Computed values

formula, space group, case, theory, remark, result
gas-phase reaction Ni(CO)3(PEt3) → Ni(CO)2(PEt3) + CO, -, -, a collision-limit estimate on ωB97M-V//PBE0-D3(BJ), "not checked against measurements; unsure, as CCSD(T) disagrees", log10 of an upper bound on the high-pressure rate constant in s⁻¹ (200 °C) 6.7; log10 of an upper bound on the high-pressure rate constant in s⁻¹ (300 °C) 8.8; log10 of an upper bound on the high-pressure rate constant in s⁻¹ (400 °C) 10.4
baddeleyite-type HfO2, -, "N_i, in the lowest form on its migration path", PBEsol, not checked against measurements, "relaxation volume (charge +3, Fermi level at the valence band top) 5.1 Å³; relaxation volume (charge +3, Fermi level at the conduction band bottom) 9.6 Å³"
aqueous cleavage of the Si-O bond of Si(OH)2-O in the ring Si(OH)2O(Si(OH)2O)2 (a cluster model of strained SiO2) by HF with H3O⁺, -, "3 further explicit waters, etchant at 1 mol/L, its parts already together, associative path", ωB97M-V/SMD//B3LYP-D4, this method missed its lab check, electronic energy of the product complex relative to the separated reactants -84.7 kJ/mol
Ag, No. 225, "(111) cleavage through a layer of substitutional Cu on Ag sites, 3.42 Cu per nm² or 1 per 4 primitive cells of the plane, neutral cell, cut between atomic planes 2.37 Å apart", r2SCAN+rVV10 on r2SCAN geometries, the same calculation in r2SCAN missed its lab check, "change in the relaxed work of separation per Cu atom (its segregation energy from the crystal to the new surface, negative if it embrittles) 0.14 eV; relative change in the relaxed work of separation (from the pure crystal's) 3.3 %"